{"compound": "aqueous conversion of [Pb(HO2)3(H2O)]⁻ (seesaw, singlet, ligand bound by 3 O, protonated at O ×3) to [Pb(HO2)3]⁻ (trigonal pyramidal, singlet, ligand bound by 3 O, protonated at O ×3)", "system": "balanced by liquid water; ligand, in any protonation state: peroxide", "method": "ωB97M-V/SMD//B3LYP-D4 with 12 explicit outer waters and a learned potential's vibrations", "remark": "not checked against measurements; unsure by about 10 kJ/mol", "ΔG⦵ at 25 °C [kJ/mol]": 1.0}
{"compound": "SiH(CH3)2(a) → SiHCH3(a) + CH3(a) on the copper (111) surface", "method": "harmonic transition-state theory on r2SCAN+rVV10//rev-vdW-DF2", "remark": "the same calculation in rev-vdW-DF2 missed its lab check on barriers", "log10 of the rate constant of the forward reaction in s⁻¹ at 200 °C": 0.2, "log10 of the rate constant of the forward reaction in s⁻¹ at 300 °C": 2.3, "log10 of the rate constant of the forward reaction in s⁻¹ at 400 °C": 3.8, "log10 of the reverse rate coefficient in s⁻¹ per surface site at 300 °C, for unit coverages of the reacting species": 8.1}
{"compound": "Al0.67Sc0.33N in the zinc blende structure with beryllium occupying 18.8% of the cation sites and compensating vacancies at 6.25% of the nitrogen sites", "system": "stress-free, one quasi-random Al23Sc16Be9N45 cell", "method": "r2SCAN+rVV10", "average Bader charge of Al [e]": 2.48, "average Bader charge of Sc [e]": 1.86, "average Bader charge of Be [e]": 1.71, "average Bader charge of N [e]": -2.27}
{"compound": "monoclinic HfO2", "space_group": "P21/c", "system": "Os on Hf's site, net spin 3 μB at charge +1 and 2 μB at charge 0", "method": "DFT-r2SCAN", "remark": "such values missed their lab check", "emission linewidth at 0 K for electron capture by the +1 charge state [eV]": 0.49}